{"compound": "orthorhombic FeNi2Rh3 intermetallic", "space_group": "Cmmm", "method": "DFT-r2SCAN", "remark": "the magnetic order is undecided", "net spin moment [μ_B/atom]": 1.19}
{"compound": "Li2Mo3S4", "space_group": "P-1", "method": "DFT-r2SCAN", "G-modulus [GPa]": 36, "Young modulus [GPa]": 90}
{"compound": "trigonal lead platinum iodide (PbPtI6)", "space_group": "P-31c", "method": "r2SCAN+rVV10", "G-modulus [GPa]": 4, "Young modulus [GPa]": 11}
{"compound": "monoclinic VSbO5", "space_group": "C2/c", "method": "r2SCAN+U, harmonic", "lowest optical phonon frequency at Γ from r2SCAN+U (negative if imaginary) [cm⁻¹]": 27, "highest Γ-point phonon frequency without LO-TO splitting (r2SCAN+U) [cm⁻¹]": 961, "minimum phonon frequency over cell-doubling q-points calculated with r2SCAN+U (negative values indicate imaginary modes) [cm⁻¹]": 46, "largest imaginary phonon frequency (r2SCAN+U, reported as negative, 0 if none) [cm⁻¹]": 0, "upper limit of the r²SCAN+U phonon spectrum [cm⁻¹]": 1003, "average phonon frequency (r2SCAN+U) [cm⁻¹]": 416}
{"compound": "Hf5NbC6", "space_group": "C2/m", "system": "(131) surface", "method": "DFT-r2SCAN", "work function [eV]": 3.76}
{"compound": "orthorhombic CsCuAu4 intermetallic", "space_group": "Cmmm", "system": "(110) surface", "method": "DFT-r2SCAN", "work function [eV]": 2.64}
{"compound": "tetragonal magnesium mercury telluride (MgHg3Te4)", "space_group": "I-42m", "system": "(101) surface", "method": "r2SCAN+rVV10", "remark": "perhaps lowered by a distortion", "specific surface energy [J/m2]": 0.34}
{"compound": "B2 NiGa", "space_group": "Pm-3m", "system": "(110) surface, slab: large", "method": "learned potential, on a structure that it relaxed and DFT didn't", "MLIP adsorption energy of CO at the MLIP-relaxed geometry, without DFT relaxation [eV]": -0.88}
{"compound": "orthorhombic In4SeS3", "space_group": "Pmn21", "method": "an optimally tuned hybrid (PBE-based, with a spin-orbit correction)", "computed lowest direct band gap minus fundamental band gap from the optimally tuned hybrid [eV]": 0.19}
{"compound": "MgBeF4", "space_group": "Cmcm", "method": "DFT-PBEsol", "G-modulus [GPa]": 37, "Young modulus [GPa]": 90}
{"compound": "tetragonal Li4HgCdSn2S8", "space_group": "P-42m", "method": "DFT-HSE06", "computed energy band gap [eV]": 2.72}
{"compound": "Rh3In3Bi4", "space_group": "Im-3m", "system": "(111) surface, slab: large", "method": "DFT-r2SCAN", "meta-GGA (r2SCAN) adsorption energy for *H [eV]": -0.18, "adsorption energy of CO calculated with the r²SCAN functional [eV]": -1.92, "r2SCAN adsorption energy of H relative to that of CO [eV]": 1.74}
{"compound": "orthorhombic Mn4Pd intermetallic", "space_group": "Immm", "method": "DFT-r2SCAN", "net spin moment [μ_B/atom]": 0.00}
{"compound": "tetragonal cesium scandium telluride (CsScTe2)", "space_group": "I-42d", "method": "DFT-r2SCAN", "enthalpy of formation [eV per atom]": -1.35}
{"compound": "IrAsS", "space_group": "Pca21", "method": "DFT-r2SCAN", "highest hole effective mass in any crystal direction [m0]": 0.85, "energy separation between the highest and second-highest valence bands at the VBM k-point [eV]": 0.18, "minimum splitting between the top two valence bands near the VBM [eV]": 0.00, "splitting between the spin-up and spin-down valence band maxima [eV]": 0.00}
{"compound": "Cs2LiMgAsSe", "space_group": "C2/m", "method": "DFT-HSE06", "computed smallest direct gap [eV]": 2.36, "computed E_gap with SO coupling [eV]": 2.25}
{"compound": "trigonal lithium zirconium nitride (Li17Zr9N17)", "space_group": "P3m1", "method": "r2SCAN, with the LDA for the positron", "lifetime of delocalized positrons in the perfect lattice [ps]": 183}
{"compound": "SrSi6N8", "space_group": "Pmn21", "system": "neutral Si vacancy, Si-rich", "method": "DFT-r2SCAN", "E_form [eV]": 0.24}
{"compound": "trigonal Ga2SbSe", "space_group": "P-3m1", "method": "r2SCAN+D4", "V/N [Å³ per atom]": 26.9}
{"compound": "alpha-calcium pentafluoroaluminate", "method": "DFT-r2SCAN", "B_0 [GPa]": 86}
{"compound": "cubic LiAc3GeTe3", "space_group": "I4132", "method": "r2SCAN+rVV10", "V/N [Å³ per atom]": 35.3}
{"compound": "tetragonal CuAl2PN4", "space_group": "I-42m", "system": "(102) surface", "method": "DFT-r2SCAN", "specific surface energy [J/m2]": 2.42}
{"compound": "SrB2C2", "space_group": "I4/mcm", "method": "DFT-HSE06", "net spin moment [μ_B/atom]": 0.00}
{"compound": "monoclinic silver chromium thiophosphate (AgCrP2S6)", "space_group": "P2/c", "method": "r2SCAN+rVV10", "density ρ [g/cm³]": 3.39, "formation energy with respect to competing phases [meV/atom]": -29, "E_coh [eV per atom]": 3.75}
{"compound": "Mg32Hf4BiN3", "space_group": "P-3m1", "method": "DFT-r2SCAN", "V/N [Å³ per atom]": 21.2}
{"compound": "Pt2ZnAl", "space_group": "P4/mmm", "system": "(102) surface", "method": "r2SCAN+rVV10", "specific surface energy [J/m2]": 1.57}
{"compound": "tetragonal Ba4GeTe2", "space_group": "I-42d", "system": "(332) surface", "method": "r2SCAN+rVV10", "specific surface energy [J/m2]": 0.62}
{"compound": "BiAlSe3", "space_group": "Ama2", "method": "r2SCAN+rVV10", "enthalpy of formation [eV per atom]": -0.69}
{"compound": "orthorhombic LiMoO2(AsO4)", "space_group": "Pna21", "method": "r2SCAN+rVV10", "B_0 [GPa]": 79}
{"compound": "tetragonal Hf2GeSiO8", "space_group": "I-4m2", "system": "interstitial Ag atom", "method": "the study of a defect (r2SCAN, against HSE06's band edges)", "defect formation energy for a midgap Fermi level, minimized over the allowed atomic chemical potentials [eV]": 4.89, "formation energy of interstitial Ag at mid-gap, referenced to elemental Ag [eV]": 4.89}
{"compound": "tetragonal Ti5GeO12", "space_group": "I-4m2", "method": "r2SCAN+U", "G-modulus [GPa]": 62, "Young modulus [GPa]": 168}
{"compound": "monoclinic LiAl3SiB2O10", "space_group": "P21", "method": "DFT-r2SCAN", "G-modulus [GPa]": 164, "Young modulus [GPa]": 397}